Calculated properties

formula  case  functional  remark  initial-state In 1s binding-energy shift (relative to its element's mean in the defect-free film) [eV]  initial-state In 1s binding-energy shift (relative to the same atom without the defect) [eV]
amorphous InGaZnO4  In atom (bonded to 5 O; to 6 O without the defect; 2.81 Å from the defect) at an O vacancy holding one H (charge -1; as H on metal; the missing O was bonded to 1 In, 1 Ga and 1 Zn; nearest metals In at 1.5 Å, Ga at 1.6 Å, Ga at 2.6 Å, Ga at 3.5 Å and Ga at 3.6 Å)  r²SCAN  not checked against measurements; a learned potential made the glass; the structure isn't a minimum in HSE06; metals trap two of the electrons, and in HSE06 such forms are almost never as stable as charge +1; without the cell's charged background, about 0.2 eV higher per unit of positive charge; with the core hole its sign may differ  0.36  0.32